We ran r2SCAN with HSE06 band edges on a lithium substitutional on zinc (Li_Zn) in F₂O₃WZn (Cmcm) (remark: further charges may be stable) and found that its zero-phonon line for electron capture in charge state 0 is 3.67 eV, its Franck–Condon shift for electron capture at charge 0 is 1.66 eV, its average phonon energy for electron capture in charge state 0 is 61 meV, its Huang–Rhys factor (lower bound) for electron capture in the 0 charge state is 27.2, its classical energy barrier to non-radiative electron capture by the defect in charge state 0 is 0.60 eV and its peak photon energy emitted if electron capture by the 0 charge state is radiative is 2.00 eV.

We ran r2SCAN meta-GGA on a configurationally random alloy of Ti₀.₆₂₅Hf₀.₃₇₅O₂ (Pbca) and found that its atomic volume is 12 Å3/atom.

When a neutral silicon vacancy (Vac_Si) in SiV₅ (Cmmm) (μ_Si at the Si-rich limit) is calculated with r2SCAN meta-GGA, the E_f is 3.9 eV.

When an oxygen vacancy (V_O) in BiO₄Sc (Cmmm) (Wyckoff position 4g (0.31, 0, 0)) is calculated with r2SCAN with HSE06 band edges (remark: further charges may be stable), the ZPL (h⁺ capture at q = +1) is 1.21 eV, the lattice relaxation energy for hole capture by the +1 charge state is 0.86 eV, the mean energy of the phonons coupled to hole capture by a centre of charge +1 is 45 meV, the Huang–Rhys factor S (lower bound, hole capture, q = +1) is 19.3 and the classical hole capture barrier (q = +1) is 0.03 eV.

When a tin substitutional on gallium (Sn_Ga) in AgGaS₄Si (I4̄) is calculated with DD-RSH-CAM, the (+/0) CTL above the VBM is 2.68 eV, the (+/0) CTL below the CBM is 1.60 eV, the (0/-) CTL above the VBM is 2.69 eV and the (0/-) CTL below the CBM is 1.58 eV.

When the (101) Bi₃O₂Sr₇ surface (I4/mmm) (terminated by a half layer of Sr, with SrO beneath) is calculated with r2SCAN+rVV10, the average surface stress (fxx + fyy)/2 (positive in tension) is 1.1 N/m.

When a nitrogen substitutional on oxygen (N_O) in InNbO₆Sr₂ (P2₁/c) (4e (0.19, 0.21, 0.46)) is calculated with r2SCAN with HSE06 band edges (remark: further charges may be stable), the zero-phonon line for electron capture in charge state 0 is 3.35 eV, the Franck–Condon shift for electron capture at charge 0 is 1.27 eV, the average phonon energy for electron capture in charge state 0 is 54 meV, the Huang–Rhys factor (lower bound) for electron capture in the 0 charge state is 23.6, the classical energy barrier to non-radiative electron capture by the defect in charge state 0 is 0.85 eV and the peak photon energy emitted if electron capture by the 0 charge state is radiative is 2.08 eV.

When the (001) Ba₂Li₃N₄Ta surface (C2/c) (Li-terminated, with BaN beneath) is calculated with r2SCAN meta-GGA, the surface energy γ is 0.9 J/m².

When the (001) B₄IrRu₄Y₂ surface (Fmmm) (Ru₂Ir-terminated, with 2 B beneath and, on the other side, terminated by 2 B, with Y beneath) is calculated with r2SCAN meta-GGA, the average surface energy of the two slab faces is 2.50 J/m² and the average of the principal surface stresses (mean of both faces, tension positive) is 2.9 N/m.

When the (101̄1) Al₈Ge₃Sr₁₄ surface (R3̄) (terminated by Sr₂Al (out of Sr₃Al₂), with Al beneath) is calculated with r2SCAN meta-GGA, the work function φ is 2.8 eV.

When the (021) surface of C14H18O12S2Zn (P-1) (ending in H (out of C2HO3) over H (out of 3 H), O, 3 H, 2 H (out of 3 H), C2O3 (out of C2HO3) and C2HO, from the bulk band edges) is calculated with HSE06 hybrid DFT, the valence band maximum below the vacuum level is 6.5 eV.

We ran r2SCAN with HSE06 band edges on interstitial H in BaPd(PO4)2 (C2/m) (in equilibrium with the phases into which the crystal would decompose) (remark: further charges may be stable) and found that its formation energy at the VBM for charge state +1 is -0.96 eV and its formation energy at the VBM for charge state 0 is 0.55 eV.

We ran r2SCAN with HSE06 band edges on a nitrogen substitutional on sulfur (N_S) in Cu₂GeHgS₃Se (Cm) (Wyckoff position 2a at (0.89, 0, 0.75), chemical potentials most favourable to the defect) and found that its formation energy with the Fermi level at midgap is 2.75 eV.

When the (010) surface of TiMoN2 (Pmmn) (ending in half a plane of N over TiMo) is calculated with r2SCAN meta-GGA, the average surface stress (fxx + fyy)/2 (positive in tension) is 0.4 N/m.

We ran r2SCAN+rVV10 with HSE06 band edges on Tb vacancy in Tb2SiCl2 (P-3m1) and found that its N_unpaired (excluding 4f, q = +3) is 0.00, its N_unpaired (excluding 4f, q = +2) is 1 and its N_unpaired (excluding 4f, q = +1) is 0.00.

We ran r2SCAN with HSE06 band edges on a magnesium substitutional on gallium (Mg_Ga) in Cu₂GaInO₄ (P3̄m1) (in the growth limit that most favours this defect) (remark: further charges may be stable) and found that its formation energy at the VBM for charge state -1 is 0.92 eV.

When diffusion of interstitial arsenic in rhombohedral AlLaO₃ (q=-1) is calculated with HSE06 hybrid DFT (remark: r2SCAN's barrier changed by -0.35 eV from the smaller supercell to the larger, so it may not be converged in the cell's size), the migration barrier in all three dimensions is 0.92 eV.

When the hydrogen–silicon complex (Hᵢ–Si_Ga) in CuAu-I ordered As₂GaIn (modeled as an ordered alloy) is calculated with r2SCAN meta-GGA (remark: Si_Ga–H_i(+2) can rearrange into a lower defect), the (2+/0) CTL above the VBM is 0.06 eV.

We ran r2SCAN+rVV10 on the (110) surface of Cs3CdCl5 (I4/mcm) (ending in Cs2Cl2 over CsCl2 and, on the other side, ending in CsCl2 over Cs2Cd2Cl4) and found that its average surface energy of the two slab faces is 0.28 J/m², its energy of occupied surface states above the valence band maximum is 0.43 eV and its average of the principal surface stresses (mean of both faces, tension positive) is 0.1 N/m.

When a platinum vacancy (V_Pt) in H₆Li₂Pt (Fm3̄m) is calculated with r2SCAN with HSE06 band edges, the ZPL (h⁺ capture at q = 0) is 3.29 eV and the lattice relaxation energy for hole capture by the 0 charge state is 2.72 eV.

When the (100) B27-BTi surface (Ti-terminated, with B beneath) is calculated with r2SCAN meta-GGA, the vertical relaxation of surface titanium (negative towards the centre of the slab) is -0.17 angstrom.

When the (001) surface of InAlP2 (P-4m2) (ending in half a plane of In over P) is calculated with r2SCAN meta-GGA, the surface energy γ is 1.1 J/m².

We ran HSE06 hybrid DFT on the (0001) Ba₃Bi₂O₉Te surface (P3̄c1) (terminated by a half layer of Te, with 3 O beneath, from the bulk band edges) and found that its conduction band minimum below the vacuum level is 1.4 eV.

When a dilute solid solution of manganese in EuS₂Tl (R3̄m) is calculated with r2SCAN+rVV10 (remark: it replaces Eu; with a chemical potential of -5.21 eV for the replaced atom), the solution enthalpy referenced to the pure solute element is -2.15 eV.